Dy-Cd compound DyCd2 (P6/mmm) | r2SCAN | volume-normalized absorption cross section of a small nanosphere in water (400–700 nm) 21 μm²/μm³ | volume-normalized absorption cross section of a small nanosphere in water (700–1350 nm) 6.7 μm²/μm³
ordered Rh2As0.8P0.2 (R-3m) | r2SCAN | volume-normalized absorption cross section of a small nanosphere in water (400–700 nm) 18 μm²/μm³ | volume-normalized absorption cross section of a small nanosphere in water (700–1350 nm) 7.8 μm²/μm³
Mg-Mn-Ni-Rh compound MgMnNiRh (F-43m) | r2SCAN | volume-normalized absorption cross section of a small nanosphere in water (400–700 nm) 19 μm²/μm³ | volume-normalized absorption cross section of a small nanosphere in water (700–1350 nm) 5.1 μm²/μm³
TiRu6Si5 (Cmmm) | r2SCAN | volume-normalized absorption cross section of a small nanosphere in water (400–700 nm) 6.3 μm²/μm³ | volume-normalized absorption cross section of a small nanosphere in water (700–1350 nm) 4.3 μm²/μm³